[MACE-MPA-0 (machine-learned potential)] copper selenide (Cu3Se2) [R32]: shear modulus (Hill average) = 21.22 GPa, Young's modulus (Hill average) = 56.52 GPa, elastic constant C11 = 105.2 GPa, elastic constant C12 = 54.32 GPa, elastic constant C13 = 39.29 GPa, elastic constant C33 = 59.05 GPa
[DFT-PBEsol] magnesium lead tin sulfide (Mg2Pb2SnS5) [R3m]: shear modulus (Hill average) = 33.88 GPa, Young's modulus (Hill average) = 86.88 GPa, elastic constant C11 = 103.5 GPa, elastic constant C12 = 42.14 GPa, elastic constant C13 = 49.94 GPa